Calculated properties

Task: estimate the rev-vdW-DF2 result for the band of the bend of OH bonded to Si (mixed with the Si-O stretch of OH bonded to Si; motion of the slab's own bonds; 2 modes per cell) at the reacting site before the step O-HfI3* + H2O → O-HfI2(OH)* + HI (earlier: HfI4 binds at O-H and loses I as HI) on α-cristobalite SiO2(101) slab bearing 4.9 single silanols (≡Si-OH) per square nanometer of surface (A_cell = 1.6 nm²) (remark: not checked against measurements).
Answer: IR intensity per cell with the field normal to the surface 130 km/mol